DFT results

| Compound | System | Theory | Remark | Bare-substrate work function [eV] |
|---|---|---|---|---|
| bare Cu(100) surface | ordered monolayer of the thiol C12H10S (R-SH → RS* + ½ H2, R = biphenyl-4-yl), 4.51 molecules/nm², 2 per cell | optB88-vdW on rev-vdW-DF2 geometries | not checked against measurements; noisy by about 0.05 eV | 4.83 |